Computed values

Crystal & Space group & Case & Functional & a-axis ρ₀λ figure of merit in the constant-mean-free-path approximation [×10⁻¹⁶ Ω m²] & ρλ along the c axis at constant λ [×10⁻¹⁶ Ω m²] & ρ$_{0λ}$ from the directionally averaged conductivity in the constant-mean-free-path approximation [×10⁻¹⁶ Ω m²] \\
\hline
As$_{2}$CsRu$_{2}$ & I4/mmm & r2SCAN structure & DFT-PBEsol & 16.1 & 61.6 & 21.3 \\